First-principles data

r2SCAN-L gives GeH3BCl5AsSi (P21/m) (at 1 GPa) (remark: doubtful) a hole effective mass mh* harmonically averaged over directions of 1.766 m0.